Calculated properties

Within hybrid DFT (HSE06), a thin film exposing the (100) face of Ni₂CoTa (ca. 7 Å thick) is found to have an E_vac − EF of 4.43 eV. Within hybrid DFT (HSE06), the (001) surface of TlCl [Fm-3m] (12.7 Å film) is found to have a calculated Eg (direct) of 3.925 eV. Measurements on bulk TlCl (Pm-3m) find a smallest direct gap of 3.42 eV.